[RPBE ΔSCF on r2SCAN+rVV10 geometries] clean (110) surface of RuAl, surface Ru atom (bonded to 6 Al and 4 Ru, and to N of the adsorbate; level with the adsorbate-free surface's top heavy atom; one of 2 alike) beside reacted NF3 (split into N (on Al and Ru) and 3 × F (on Al and Ru)), adsorbate coverage of 1.00 per nm² (remark: its lab check passed, but had no case like this; other products may be lower): Ru 3d5/2 core-level shift with respect to the substrate line = 0.61 eV
[RPBE ΔSCF on r2SCAN+rVV10 geometries] adsorbate-free Ru (0001) facet, Ru atom (in C12H13Ru; bonded to 8 C, and to 3 Ru of the surface) of reacted (benzene)(1,3-cyclohexadiene)ruthenium (split into C12H13Ru (on Ru) and H (on Ru)), adsorbate coverage of 0.99 per nm² (remark: not checked against measurements; other products may be lower; less sure for a transition metal in a compound): core-level Ru 3d5/2 binding-energy shift (relative to Ru bonded to 10 C in gaseous Ru(C6H6)(chd), after adding the adsorbate-free surface's work function) = -0.33 eV
[HSE06 ΔSCF on r2SCAN+rVV10 geometries] Si(111), with one H on each top Si atom, Ru atom (in H2O4Ru; bonded to 4 O, and to 3 Si of the surface) of reacted RuO4 (split into Ru (on Si), 2 × OH (with H from the slab, on Si) and 2 × O (on Si)), coverage 0.87 per nm² (remark: not checked against measurements; other products may be lower; less sure, as electrons probably drifted into a level that the hole pulls down; less sure for a transition metal in a compound): Ru 3d5/2 CLS relative to Ru coordinated to 4 O in an isolated RuO4 molecule = -13.04 eV
[r2SCAN ΔSCF on r2SCAN+rVV10 geometries] Mo(110), with half a layer of O in threefold hollows (2×1), Ru atom (bonded to 8 C) of intact adsorbed RuCpEt(CO)2, coverage 0.89 per nm² (remark: not checked against measurements; less sure for a transition metal in a compound): core-level Ru 3d5/2 binding-energy shift (relative to Ru bonded to 8 C in gaseous RuCpEt(CO)2, after adding the adsorbate-free surface's work function) = -1.57 eV, initial-state part of the Ru 3d5/2 shift (relative to Ru bonded to 8 C in gaseous RuCpEt(CO)2, after adding the adsorbate-free surface's work function) = 1.27 eV, final-state (screening) part of the Ru 3d5/2 shift (relative to Ru bonded to 8 C in gaseous RuCpEt(CO)2, after adding the adsorbate-free surface's work function) = -2.84 eV
[PBEsol ΔSCF on r2SCAN+rVV10 geometries] adsorbate-free Ir (111) facet, Ru atom (bonded to 6 C, and to 3 Ir of the surface) of intact adsorbed RuCp2, adsorbate coverage of 0.98 per nm² (remark: not checked against measurements; partly dissociated, with a bond stretched by over 18%; at best metastable, as a reacted form is lower; less sure for a transition metal in a compound): core-level Ru 3d5/2 binding-energy shift (relative to Ru bonded to 10 C in gaseous RuCp2, after adding the adsorbate-free surface's work function) = -0.33 eV
[PBEsol ΔSCF on r2SCAN+rVV10 geometries] amorphous Al2O3 bearing 7.2 OH groups per square nanometer, Ru atom (bonded to 8 C) of intact adsorbed RuCpEt(CO)2, adsorbate coverage of 0.90 per nm² (remark: not checked against measurements; one small patch, and a learned potential made the glass; the surface is metastable, as it has a lower form; less sure for a transition metal in a compound): core-level Ru 3d5/2 binding-energy shift (relative to Ru bonded to 8 C in gaseous RuCpEt(CO)2) = -0.11 eV